DFT results

TaN-terminated Ta2N(−12−11)–Ca(111) interface | r²SCAN+rVV10 | work of interfacial separation per unit area 2.08 J m⁻² | work of adhesion (capped at twice the metal surface energy) 1.12 J m⁻² | Young's contact angle 0 ° | interface spacing 2.58 angstrom
I4/mmm Sr2ZnN2(001) on Fm-3m MgS(100) | r²SCAN+rVV10 | interface separation energy 0.98 J m⁻² | shortest distance across the interface 2.65 angstrom | dipole potential step across the interface -2.68 eV
AgYTe2(101)/La2O2Se(0001) stack | r²SCAN+rVV10 | interface separation energy 0.82 J m⁻² | shortest distance across the interface 2.05 angstrom | dipole potential step across the interface 1.11 eV
MgAg(111)/NaYS2(0001) stack | r²SCAN+rVV10 (remark: this method failed a lab check: work of separation) | interface separation energy 0.76 J m⁻²
RuO2(100)/Sc2O2S(0001) stack | r²SCAN+rVV10 (remark: this method failed a lab check: work of separation) | interface separation energy 1.45 J m⁻²
TaSi2(11−21)–CuZn(110) interface | r²SCAN+rVV10 | work of interfacial separation per unit area 2.80 J m⁻² | work of adhesion (capped at twice the metal surface energy) 2.80 J m⁻² | Young's contact angle 43 ° | interface spacing 1.82 angstrom
GaSb(100)/MgSiAs2(101) stack | r²SCAN+rVV10 | interface separation energy 1.17 J m⁻² | shortest distance across the interface 2.45 angstrom | dipole potential step across the interface 0.04 eV
TmN(100)/MoO3(100) stack | r²SCAN+rVV10 | interface separation energy 0.96 J m⁻² | shortest distance across the interface 2.35 angstrom | dipole potential step across the interface -2.71 eV
rhombohedral InSe(0001)/V2MoO8(010) stack | r²SCAN+rVV10 | interface separation energy 0.35 J m⁻² | shortest distance across the interface 3.01 angstrom | dipole potential step across the interface -0.87 eV
P63/mmc ZrNi3(0001) on Im-3m Mo(111) | r²SCAN+rVV10 | interface separation energy 3.94 J m⁻² | shortest distance across the interface 2.36 angstrom | contact potential difference Φ(film) − Φ(substrate) 0.71 eV
C2/m MnPS3(001) on Imma Zn2SnO4(101) [spinel (111)] | r²SCAN+rVV10 | interface separation energy 0.58 J m⁻² | shortest distance across the interface 2.28 angstrom | dipole potential step across the interface -0.63 eV
I4/m Zr5Te4(100) on Pm-3m Ca3PN(110) | r²SCAN+rVV10 (remark: this method failed a lab check: work of separation) | interface separation energy 0.38 J m⁻²